Relaxed structures from a DFT study of interstitial H near the interface of SiO2 on the polar faces of 4H-SiC (model 3)

They can include metastable forms and reference structures, such as a clean host or a free molecule. Learned potentials proposed many of the starting structures, and made any amorphous part.

A periodic cell (C91H9O62Si119, charge +1), relaxed in r2SCAN:
281
Lattice="11.0972 0 0 -0.4268 11.089 0 -0.2774 0.1456 26.3739" pbc="T T T"
C 4.139 4.504 0.608
C 3.345 7.508 0.564
C 0.064 0.08 0.689
C 8.05 0.827 0.668
C 5.044 1.558 0.714
C 10.154 3.044 0.718
C 7.153 3.798 0.677
C 1.187 5.24 0.727
C 5.522 9.707 0.728
C 1.983 2.207 0.751
C 9.319 5.99 0.771
C 6.328 6.741 0.761
C 0.407 8.179 0.783
C 2.445 10.434 0.826
C 8.503 8.972 1.088
Si 9.795 1.292 1.258
Si 6.748 2.062 1.317
Si 3.734 2.774 1.256
Si 0.753 3.521 1.331
Si 8.865 4.252 1.332
Si 5.857 5.001 1.306
Si 2.901 5.762 1.252
Si 5.042 7.98 1.313
Si 10.288 9.466 1.295
Si 4.202 10.929 1.31
Si -0.06 6.469 1.357
Si 8.023 7.182 1.376
Si 2.092 8.675 1.362
Si 7.174 10.246 1.385
Si 1.647 0.562 1.598
C 9.75 1.293 3.183
C 6.742 2.045 3.201
C 3.734 2.779 3.174
C 0.765 3.518 3.221
C 8.871 4.251 3.215
C 5.87 4.997 3.193
C 2.903 5.752 3.166
C -0.083 6.474 3.234
C 5.03 7.964 3.202
C 2.069 8.683 3.247
C 10.164 9.432 3.233
C 4.178 10.914 3.212
C 8.028 7.217 3.259
C 7.185 10.186 3.265
C 1.625 0.558 3.388
Si 8.457 2.522 3.839
Si 5.446 3.274 3.828
Si 2.474 4.023 3.83
Si 4.597 6.235 3.836
Si 6.304 0.33 3.859
Si 3.351 1.068 3.893
Si 0.328 1.812 3.9
Si 10.583 4.75 3.861
Si 7.582 5.467 3.852
Si 1.631 6.961 3.864
Si 9.744 7.703 3.874
Si 6.734 8.449 3.865
Si 3.762 9.191 3.872
Si 0.79 9.901 3.913
Si 8.898 10.677 3.87
C 6.315 0.31 5.745
C 8.453 2.525 5.732
C 5.455 3.27 5.721
C 2.476 4.018 5.729
C 10.586 4.755 5.749
C 7.59 5.487 5.738
C 4.6 6.233 5.728
C 6.736 8.443 5.747
C 3.337 1.06 5.772
C 0.334 1.804 5.777
C 1.624 6.965 5.753
C 9.735 7.711 5.76
C 3.753 9.189 5.758
C 0.766 9.913 5.792
C 8.888 10.662 5.758
Si 1.62 0.569 6.404
Si 9.73 1.3 6.388
Si 6.739 2.04 6.359
Si 3.752 2.789 6.376
Si 0.772 3.529 6.388
Si 8.881 4.255 6.364
Si 5.874 4.997 6.358
Si 2.9 5.736 6.378
Si -0.08 6.479 6.39
Si 8.023 7.213 6.373
Si 5.025 7.951 6.38
Si 2.051 8.682 6.406
Si 10.157 9.429 6.414
Si 7.172 10.166 6.378
Si 4.18 10.909 6.392
C 6.733 2.031 8.235
C 8.884 4.26 8.238
C 5.874 4.998 8.236
C 1.615 0.564 8.294
C 9.729 1.292 8.259
C 3.745 2.785 8.252
C 0.773 3.525 8.271
C 2.893 5.738 8.263
C -0.079 6.489 8.274
C 8.027 7.216 8.25
C 5.022 7.948 8.26
C 2.043 8.691 8.292
C 10.157 9.433 8.3
C 7.171 10.155 8.258
C 4.174 10.907 8.266
Si 7.167 3.765 8.843
Si 11 0.07 8.939
Si 8.021 0.796 8.873
Si 5.015 1.55 8.883
Si 2.051 2.295 8.925
Si 10.159 3.015 8.883
Si 4.162 4.502 8.893
Si 1.189 5.251 8.915
Si 9.312 5.991 8.886
Si 6.32 6.725 8.872
Si 3.316 7.454 8.923
Si 8.456 8.929 8.928
Si 5.457 9.674 8.89
Si 2.469 10.416 8.924
Si 0.34 8.209 8.952
C 8.012 0.783 10.743
C 7.17 3.764 10.702
C 6.326 6.728 10.744
C -0.105 0.077 10.847
C 5.003 1.547 10.764
C 2.052 2.301 10.83
C 10.156 3.003 10.758
C 4.151 4.503 10.781
C 1.178 5.253 10.807
C 9.326 5.994 10.765
C 3.305 7.449 10.826
C 8.464 8.919 10.836
C 5.453 9.668 10.769
C 2.464 10.421 10.816
C 0.344 8.223 10.869
Si 6.73 2.032 11.301
Si 8.888 4.258 11.318
Si 5.883 4.997 11.309
Si 9.676 1.304 11.442
Si 0.746 3.529 11.421
Si 8.033 7.171 11.438
Si 5.032 7.938 11.385
Si 7.164 10.152 11.4
Si 4.181 10.903 11.408
Si 1.615 0.573 11.453
Si 3.768 2.793 11.478
Si 2.87 5.717 11.469
Si -0.081 6.49 11.472
Si 2.059 8.712 11.502
Si 10.158 9.451 11.527
C 6.722 2.009 13.111
C 8.911 4.269 13.136
C 5.862 5.003 13.121
C 5.037 7.905 13.248
C 1.615 0.606 13.335
C 0.714 3.535 13.299
C 7.148 10.124 13.274
C 4.2 10.895 13.294
C 9.621 1.314 13.369
C 2.857 5.697 13.412
C -0.06 6.502 13.39
C 8.037 7.124 13.356
C 2.089 8.74 13.435
C 3.799 2.798 13.456
C 10.162 9.476 13.489
Si 6.332 0.344 13.8
Si 4.622 6.166 13.816
Si 6.749 8.361 13.842
Si 3.37 1.039 13.936
Si 0.248 1.814 13.859
Si 8.291 2.671 13.872
Si 5.654 3.32 13.901
Si 10.515 4.774 13.9
Si 7.542 5.284 13.883
Si 2.396 3.937 14.043
Si 1.651 7.016 14.04
Si 9.719 7.698 14.023
Si 3.866 9.167 13.982
Si 8.784 10.673 14.02
Si 0.815 10.01 14.082
C 7.174 3.751 15.112
O 6.456 0.55 15.42
O 4.772 6.009 15.418
O 0.107 1.897 15.471
O 10.198 4.831 15.53
H 9.697 7.661 15.505
O 6.725 8.227 15.464
O 3.437 0.847 15.558
O 4.243 9.104 15.616
O 2.066 3.67 15.678
O 1.759 7.231 15.677
O 1.016 10.264 15.728
O 8.461 10.676 15.655
H 7.175 3.743 16.196
Si 1.037 2.679 16.533
Si 5.569 8.677 16.507
Si 7.108 11.072 16.488
Si 2.403 0.184 16.614
Si 4.649 5.985 17.007
Si 10.503 4.897 17.118
Si 1.828 6.804 17.239
O 1.727 1.477 17.349
O 6.303 9.897 17.293
O 7.909 1.149 17.529
O 0.04 3.466 17.533
O 5.288 4.577 17.47
O 0.535 5.942 17.496
O 3.132 5.914 17.503
O 5.272 7.421 17.497
O 2.705 10.534 17.839
O 9.31 5.457 18.067
O 1.794 7.874 18.455
O 6.894 3.178 18.938
Si 7.543 1.7 18.981
Si 5.529 4.038 18.972
Si 9.569 6.294 19.462
O 10.465 7.667 19.452
Si 2.569 10.518 19.453
O 4.331 3.149 19.594
O 6.51 0.7 19.744
O 8.909 1.795 19.848
O 5.667 5.426 19.774
Si 0.872 8.222 19.755
O 8.089 6.701 19.949
O 3.852 9.626 19.927
O 1.147 9.826 19.885
O 3.015 0.912 20.118
O 10.332 5.264 20.471
Si 6.627 6.426 20.572
O 5.901 7.869 20.645
Si 3.757 2.192 20.777
Si 4.782 8.955 21.07
O 1.312 7.629 21.222
Si 6.23 0.649 21.35
Si 8.961 1.86 21.453
O 4.973 1.608 21.69
O 2.792 3.066 21.749
O 5.545 10.202 21.809
O 6.89 5.533 21.928
O 10.134 0.927 22.049
O 9.259 3.352 21.959
Si 10.239 4.637 21.951
O 3.789 8.153 22.047
O 7.555 1.283 22.054
O 2.761 5.711 22.126
Si 2.461 7.295 22.314
O 0.589 4.274 22.567
Si 2.214 4.279 22.647
O 9.462 5.698 22.906
O 8.886 9.74 23.021
Si 7.874 5.918 23.134
O 7.591 7.494 23.24
Si 9.571 11.153 23.388
O 2.138 7.636 23.913
Si 8.242 8.689 24.052
O -0.054 11.127 24.058
O 2.679 4.179 24.22
O 7.512 5.2 24.538
O 9.037 0.642 24.554
O 4.359 8.938 24.648
O 6.279 0.223 24.7
O 7.453 2.58 24.665
O 5.24 3.908 24.659
O 4.184 6.313 24.747
O 9.517 8.257 24.947
Si 3.352 7.693 25.032
Si 3.927 4.743 25.103
O 7.053 9.152 25.067
Si 7.615 1.065 25.179
Si 6.764 3.925 25.198
Si 5.557 9.81 25.283
Si 0.896 0.436 25.518
H 9.42 7.528 25.565
O 1.418 2.006 25.699
O 1.811 10.579 25.763
H 4.759 1.678 25.991
H 9.904 3.219 25.994
H 0.857 5.376 26.001
H 6.095 6.882 26.041
H 8.997 5.998 26.057
H 0.207 8.335 26.066

A periodic cell (C91H9O62Si119, charge -1), relaxed in r2SCAN:
281
Lattice="11.0972 0 0 -0.4268 11.089 0 -0.2774 0.1456 26.3739" pbc="T T T"
C 4.141 4.516 0.611
C 3.33 7.512 0.572
C 0.055 0.072 0.725
C 8.046 0.833 0.672
C 5.046 1.563 0.717
C 10.152 3.047 0.727
C 7.154 3.804 0.676
C 1.177 5.254 0.742
C 5.537 9.701 0.689
C 1.978 2.21 0.757
C 9.31 6.005 0.801
C 6.347 6.754 0.773
C 0.369 8.199 0.793
C 2.445 10.441 0.832
C 8.505 8.992 0.912
Si 3.734 2.779 1.247
Si 9.792 1.293 1.257
Si 6.756 2.065 1.312
Si 0.748 3.531 1.329
Si 8.871 4.285 1.312
Si 5.872 5.024 1.299
Si 2.892 5.771 1.252
Si 5.053 7.988 1.293
Si 2.058 8.681 1.345
Si 4.217 10.919 1.286
Si -0.091 6.493 1.354
Si 8.06 7.25 1.383
Si 10.227 9.452 1.368
Si 7.213 10.208 1.369
Si 1.639 0.562 1.606
C 9.751 1.3 3.194
C 6.746 2.052 3.205
C 3.739 2.786 3.175
C 0.767 3.524 3.229
C 8.874 4.26 3.217
C 5.877 5.006 3.197
C 2.907 5.757 3.174
C 5.034 7.972 3.199
C 2.066 8.69 3.249
C 4.187 10.916 3.206
C -0.077 6.483 3.252
C 8.031 7.223 3.27
C 10.197 9.45 3.274
C 7.181 10.199 3.254
C 1.632 0.564 3.402
Si 6.321 0.324 3.85
Si 8.461 2.533 3.831
Si 5.455 3.282 3.818
Si 2.477 4.029 3.824
Si 7.595 5.494 3.847
Si 4.605 6.245 3.825
Si 3.359 1.07 3.882
Si 0.33 1.815 3.896
Si 10.583 4.762 3.854
Si 1.63 6.97 3.859
Si 9.745 7.72 3.876
Si 6.748 8.459 3.852
Si 3.764 9.194 3.855
Si 0.784 9.904 3.929
Si 8.901 10.673 3.865
C 6.318 0.317 5.749
C 8.457 2.529 5.738
C 5.46 3.276 5.724
C 2.481 4.022 5.734
C 7.595 5.488 5.747
C 4.607 6.237 5.73
C 3.345 1.065 5.774
C 0.34 1.806 5.784
C 10.59 4.758 5.757
C 1.632 6.972 5.761
C 9.741 7.715 5.775
C 6.74 8.45 5.752
C 3.759 9.194 5.758
C 0.781 9.92 5.813
C 8.89 10.667 5.767
Si 1.628 0.57 6.401
Si 9.733 1.302 6.382
Si 6.742 2.041 6.351
Si 3.759 2.792 6.367
Si 0.776 3.532 6.381
Si 8.883 4.259 6.359
Si 5.884 5.002 6.351
Si 2.907 5.742 6.371
Si -0.075 6.485 6.385
Si 8.028 7.218 6.366
Si 5.033 7.957 6.37
Si 2.06 8.689 6.405
Si 10.164 9.434 6.409
Si 7.176 10.17 6.37
Si 4.189 10.914 6.382
C 6.739 2.034 8.239
C 8.89 4.261 8.245
C 5.88 4.999 8.242
C 1.623 0.568 8.302
C 9.735 1.294 8.264
C 3.751 2.786 8.255
C 0.779 3.527 8.277
C 2.9 5.739 8.268
C -0.072 6.49 8.281
C 8.033 7.218 8.255
C 5.028 7.949 8.264
C 2.053 8.691 8.301
C 10.164 9.435 8.307
C 7.176 10.157 8.263
C 4.18 10.908 8.27
Si 7.174 3.766 8.84
Si -0.09 0.072 8.935
Si 8.027 0.797 8.868
Si 5.022 1.551 8.877
Si 2.058 2.296 8.921
Si 10.165 3.016 8.879
Si 4.169 4.503 8.889
Si 1.196 5.253 8.911
Si 9.318 5.993 8.881
Si 6.326 6.727 8.868
Si 3.323 7.454 8.92
Si 0.347 8.21 8.947
Si 8.462 8.931 8.921
Si 5.463 9.674 8.885
Si 2.475 10.417 8.921
C 8.019 0.781 10.745
C 7.177 3.763 10.706
C 6.333 6.726 10.747
C 5.01 1.545 10.767
C 2.06 2.3 10.835
C 10.164 3.002 10.762
C 4.159 4.501 10.785
C 1.186 5.252 10.812
C 9.334 5.993 10.769
C 3.312 7.446 10.832
C 8.471 8.918 10.839
C 5.46 9.666 10.772
C 2.471 10.419 10.82
C -0.097 0.076 10.851
C 0.352 8.22 10.874
Si 6.737 2.03 11.297
Si 8.896 4.257 11.315
Si 5.89 4.995 11.306
Si 9.683 1.303 11.438
Si 0.753 3.527 11.419
Si 8.04 7.169 11.434
Si 5.039 7.935 11.383
Si 7.17 10.15 11.395
Si 4.187 10.901 11.404
Si 1.623 0.571 11.45
Si 3.776 2.791 11.474
Si 2.878 5.714 11.467
Si -0.073 6.488 11.47
Si 2.066 8.709 11.499
Si 10.165 9.448 11.523
C 6.729 2.004 13.111
C 8.92 4.266 13.136
C 5.871 4.998 13.122
C 1.623 0.602 13.337
C 0.722 3.53 13.302
C 5.044 7.899 13.251
C 7.155 10.119 13.273
C 4.207 10.889 13.295
C 9.629 1.309 13.37
C 2.866 5.691 13.417
C -0.052 6.497 13.395
C 8.045 7.12 13.357
C 2.097 8.735 13.439
C 3.807 2.793 13.46
C 10.17 9.472 13.491
Si 6.339 0.339 13.795
Si 4.631 6.159 13.819
Si 6.757 8.356 13.84
Si 3.378 1.033 13.936
Si 0.256 1.808 13.857
Si 8.299 2.667 13.87
Si 5.663 3.315 13.901
Si 10.523 4.769 13.901
Si 7.55 5.28 13.882
Si 2.404 3.931 14.044
Si 1.66 7.011 14.043
Si 9.727 7.694 14.023
Si 3.874 9.161 13.982
Si 8.791 10.668 14.016
Si 0.823 10.005 14.082
C 7.183 3.745 15.112
O 6.458 0.537 15.417
O 4.787 5.992 15.422
O 0.116 1.884 15.472
O 10.206 4.819 15.532
H 9.704 7.656 15.505
O 6.734 8.22 15.462
O 3.445 0.84 15.56
O 4.252 9.094 15.618
O 2.073 3.658 15.682
O 1.776 7.222 15.68
O 1.025 10.257 15.73
O 8.466 10.665 15.652
H 7.185 3.736 16.196
Si 1.044 2.666 16.534
Si 5.578 8.663 16.506
Si 7.111 11.061 16.483
Si 2.416 0.173 16.618
Si 4.672 5.964 17.014
Si 10.511 4.884 17.122
Si 1.847 6.786 17.242
O 6.31 9.885 17.29
O 1.735 1.466 17.351
O 7.91 1.141 17.515
O 0.04 3.447 17.532
O 5.312 4.555 17.472
O 0.561 5.912 17.486
O 3.152 5.897 17.503
O 5.287 7.406 17.493
O 2.721 10.522 17.837
O 9.323 5.454 18.062
O 1.803 7.856 18.451
O 6.935 3.158 18.94
Si 7.562 1.667 18.984
Si 5.565 4.015 18.979
O 10.471 7.656 19.431
Si 9.574 6.282 19.473
Si 2.592 10.49 19.456
O 4.368 3.109 19.579
O 6.509 0.677 19.727
O 8.94 1.704 19.828
O 5.688 5.403 19.768
Si 0.877 8.205 19.756
O 8.092 6.681 19.941
O 3.864 9.581 19.913
O 1.159 9.81 19.87
O 3.043 0.886 20.114
O 10.36 5.254 20.457
Si 6.651 6.377 20.617
O 5.879 7.803 20.651
Si 3.791 2.166 20.778
Si 4.786 8.911 21.077
O 1.312 7.609 21.211
Si 6.252 0.613 21.343
Si 9.002 1.792 21.44
O 4.999 1.577 21.687
O 2.839 3.054 21.739
O 5.551 10.168 21.784
O 9.299 3.3 21.873
Si 10.266 4.587 21.931
O 6.944 5.398 21.901
O 7.576 1.252 22.026
O 10.161 0.88 22.065
O 2.763 5.696 22.104
O 3.768 8.145 22.05
Si 2.447 7.275 22.327
O 0.623 4.211 22.52
Si 2.24 4.261 22.644
O 9.495 5.6 22.909
O 8.869 9.704 22.945
O 7.634 7.458 22.951
Si 7.914 5.894 23.112
Si 9.546 11.075 23.397
O 2.098 7.603 23.907
Si 8.254 8.564 23.959
O -0.085 11.095 24.087
O 2.7 4.179 24.211
O 8.998 0.604 24.533
O 7.5 5.227 24.524
O 6.243 0.257 24.719
O 7.46 2.59 24.663
O 5.247 3.933 24.659
O 4.161 6.341 24.744
O 4.21 9.017 24.653
O 6.858 9.06 24.706
O 9.324 8.017 24.932
Si 3.304 7.712 25.044
Si 3.937 4.766 25.11
Si 7.6 1.065 25.186
Si 6.779 3.945 25.196
Si 5.524 9.797 25.21
Si 0.858 0.416 25.547
O 1.394 1.994 25.709
O 1.794 10.583 25.772
H 4.77 1.688 25.994
H 9.907 3.223 26.002
H 0.835 5.402 26.017
H 9.053 6.268 26.083
H 6.137 6.91 26.052
H 0.002 8.322 26.07
H 8.351 9.058 26.207

A periodic cell (C91H9O62Si119, net moment 1 μB), relaxed in r2SCAN:
281
Lattice="11.0972 0 0 -0.4268 11.089 0 -0.2774 0.1456 26.3739" pbc="T T T"
C 4.139 4.509 0.611
C 3.333 7.509 0.571
C 0.06 0.078 0.71
C 8.047 0.827 0.669
C 5.044 1.559 0.719
C 10.153 3.044 0.726
C 7.154 3.799 0.679
C 1.181 5.246 0.737
C 5.527 9.703 0.707
C 1.981 2.209 0.757
C 9.312 5.992 0.792
C 6.332 6.742 0.768
C 0.385 8.191 0.789
C 2.444 10.437 0.833
C 8.509 8.966 0.989
Si 9.792 1.293 1.261
Si 6.753 2.06 1.318
Si 3.734 2.776 1.255
Si 0.75 3.525 1.334
Si 8.868 4.267 1.328
Si 5.863 5.01 1.307
Si 2.895 5.765 1.256
Si 5.045 7.981 1.304
Si 10.254 9.468 1.349
Si 4.209 10.923 1.304
Si -0.078 6.478 1.36
Si 8.034 7.212 1.384
Si 2.074 8.678 1.363
Si 7.204 10.212 1.368
Si 1.643 0.563 1.608
C 9.751 1.295 3.19
C 6.745 2.046 3.205
C 3.738 2.781 3.177
C 0.766 3.52 3.228
C 8.873 4.253 3.22
C 5.874 4.999 3.198
C 2.906 5.753 3.173
C -0.078 6.477 3.245
C 5.033 7.966 3.201
C 4.184 10.913 3.212
C 8.029 7.213 3.264
C 2.069 8.685 3.253
C 10.192 9.443 3.256
C 7.183 10.192 3.251
C 1.63 0.56 3.399
Si 8.46 2.525 3.838
Si 5.452 3.276 3.827
Si 2.476 4.024 3.83
Si 4.603 6.238 3.833
Si 6.318 0.322 3.856
Si 3.357 1.067 3.891
Si 0.33 1.812 3.901
Si 10.584 4.755 3.861
Si 7.59 5.481 3.855
Si 1.631 6.964 3.865
Si 9.744 7.712 3.875
Si 6.745 8.453 3.857
Si 3.765 9.19 3.866
Si 0.787 9.901 3.93
Si 8.9 10.671 3.867
C 6.318 0.311 5.748
C 8.456 2.524 5.738
C 5.459 3.271 5.726
C 2.479 4.018 5.735
C 7.594 5.484 5.746
C 4.605 6.233 5.731
C 6.74 8.445 5.748
C 3.343 1.06 5.776
C 0.338 1.802 5.783
C 10.589 4.755 5.756
C 1.63 6.967 5.76
C 9.739 7.712 5.767
C 3.758 9.189 5.761
C 0.777 9.915 5.809
C 8.89 10.662 5.762
Si 1.626 0.567 6.407
Si 9.732 1.297 6.387
Si 6.742 2.037 6.357
Si 3.757 2.788 6.374
Si 0.775 3.528 6.387
Si 8.882 4.254 6.364
Si 5.881 4.997 6.357
Si 2.905 5.737 6.377
Si -0.077 6.481 6.389
Si 8.027 7.214 6.37
Si 5.032 7.952 6.376
Si 2.058 8.685 6.41
Si 10.162 9.429 6.413
Si 7.176 10.165 6.374
Si 4.188 10.91 6.389
C 6.738 2.03 8.24
C 8.889 4.257 8.245
C 5.878 4.996 8.242
C 1.621 0.564 8.302
C 9.734 1.29 8.264
C 3.75 2.783 8.257
C 0.777 3.523 8.276
C 2.898 5.736 8.268
C -0.074 6.487 8.279
C 8.031 7.214 8.254
C 5.027 7.946 8.264
C 2.05 8.688 8.3
C 10.162 9.431 8.305
C 7.175 10.154 8.262
C 4.178 10.905 8.27
Si 7.172 3.763 8.844
Si -0.092 0.068 8.939
Si 8.025 0.794 8.872
Si 5.02 1.548 8.882
Si 2.056 2.293 8.926
Si 10.163 3.012 8.883
Si 4.167 4.5 8.893
Si 1.194 5.25 8.914
Si 9.316 5.989 8.885
Si 6.325 6.723 8.871
Si 3.321 7.451 8.924
Si 8.46 8.927 8.925
Si 5.462 9.671 8.889
Si 2.474 10.414 8.925
Si 0.345 8.207 8.951
C 8.018 0.779 10.746
C 7.175 3.76 10.707
C 6.331 6.724 10.747
C 5.008 1.543 10.768
C 2.058 2.298 10.836
C 10.162 2.999 10.762
C 4.157 4.499 10.785
C 1.183 5.249 10.811
C 9.331 5.991 10.769
C 3.31 7.445 10.831
C 8.47 8.915 10.84
C 5.458 9.664 10.773
C 2.47 10.417 10.821
C -0.099 0.074 10.852
C 0.35 8.219 10.874
Si 6.735 2.028 11.301
Si 8.894 4.254 11.318
Si 5.888 4.993 11.309
Si 9.681 1.3 11.442
Si 0.751 3.525 11.421
Si 8.038 7.167 11.437
Si 5.037 7.933 11.385
Si 7.169 10.148 11.399
Si 4.186 10.899 11.408
Si 1.621 0.569 11.453
Si 3.774 2.789 11.478
Si 2.876 5.713 11.469
Si -0.076 6.486 11.471
Si 2.064 8.707 11.502
Si 10.163 9.446 11.526
C 6.728 2.003 13.114
C 8.917 4.264 13.138
C 5.868 4.997 13.124
C 1.621 0.601 13.338
C 0.72 3.53 13.303
C 5.042 7.899 13.251
C 7.154 10.118 13.276
C 4.205 10.889 13.297
C 9.627 1.308 13.372
C 2.863 5.691 13.416
C -0.054 6.496 13.394
C 8.043 7.119 13.358
C 2.095 8.734 13.44
C 3.805 2.792 13.461
C 10.168 9.47 13.491
Si 6.337 0.338 13.799
Si 4.628 6.159 13.817
Si 6.754 8.355 13.842
Si 3.376 1.033 13.938
Si 0.254 1.807 13.86
Si 8.297 2.666 13.873
Si 5.66 3.314 13.903
Si 10.521 4.768 13.901
Si 7.548 5.279 13.884
Si 2.402 3.931 14.045
Si 1.657 7.01 14.042
Si 9.725 7.692 14.024
Si 3.871 9.161 13.983
Si 8.79 10.667 14.019
Si 0.82 10.004 14.083
C 7.18 3.745 15.115
O 6.459 0.538 15.421
O 4.778 5.999 15.421
O 0.113 1.887 15.474
O 10.206 4.822 15.533
H 9.702 7.655 15.507
O 6.731 8.219 15.465
O 3.443 0.84 15.562
O 4.248 9.094 15.62
O 2.072 3.662 15.683
O 1.767 7.221 15.681
O 1.022 10.257 15.731
O 8.466 10.664 15.655
H 7.183 3.737 16.198
Si 1.043 2.669 16.535
Si 5.575 8.665 16.507
Si 7.112 11.059 16.485
Si 2.41 0.175 16.616
Si 4.66 5.971 17.01
Si 10.51 4.886 17.12
Si 1.837 6.791 17.242
O 6.309 9.885 17.294
O 1.733 1.468 17.353
O 7.914 1.138 17.522
O 0.043 3.453 17.536
O 5.296 4.559 17.468
O 0.547 5.925 17.498
O 3.142 5.903 17.507
O 5.281 7.408 17.497
O 2.713 10.524 17.84
O 9.317 5.449 18.065
O 1.799 7.861 18.455
O 6.912 3.161 18.937
Si 7.553 1.678 18.979
Si 5.543 4.018 18.971
O 10.466 7.659 19.444
Si 9.572 6.284 19.465
Si 2.58 10.499 19.456
O 4.348 3.121 19.586
O 6.514 0.68 19.735
O 8.925 1.751 19.837
O 5.674 5.406 19.768
Si 0.874 8.209 19.757
O 8.091 6.684 19.946
O 3.86 9.601 19.923
O 1.153 9.813 19.881
O 3.026 0.893 20.121
O 10.349 5.257 20.464
Si 6.637 6.391 20.588
O 5.89 7.826 20.655
Si 3.774 2.172 20.779
Si 4.783 8.926 21.075
O 1.308 7.614 21.219
Si 6.244 0.624 21.345
Si 8.98 1.831 21.445
O 4.988 1.583 21.687
O 2.821 3.055 21.748
O 5.556 10.175 21.798
O 9.272 3.331 21.917
Si 10.258 4.608 21.94
O 6.917 5.454 21.91
O 7.569 1.26 22.039
O 10.153 0.918 22.058
O 2.761 5.699 22.115
O 3.776 8.145 22.051
Si 2.451 7.28 22.323
O 0.609 4.233 22.543
Si 2.231 4.265 22.648
O 9.486 5.648 22.909
O 8.886 9.727 22.954
Si 7.899 5.892 23.115
O 7.64 7.474 23.058
Si 9.56 11.126 23.388
O 2.107 7.615 23.91
Si 8.185 8.669 23.952
O -0.077 11.106 24.08
O 2.693 4.177 24.217
O 8.999 0.604 24.534
O 7.505 5.223 24.529
O 4.259 8.989 24.647
O 6.246 0.254 24.714
O 7.463 2.591 24.662
O 5.248 3.929 24.659
O 4.166 6.332 24.746
O 9.371 8.146 24.92
O 6.923 9.109 24.859
Si 3.316 7.704 25.043
Si 3.933 4.757 25.111
Si 7.6 1.07 25.187
Si 6.775 3.939 25.202
Si 5.51 9.82 25.251
Si 0.876 0.427 25.541
O 1.407 2 25.705
O 1.799 10.578 25.77
H 9.139 8.262 25.852
H 4.763 1.682 25.996
H 9.905 3.222 26.002
H 0.845 5.386 26.012
H 6.107 6.889 26.047
H 9.043 6.126 26.072
H 0.156 8.327 26.068
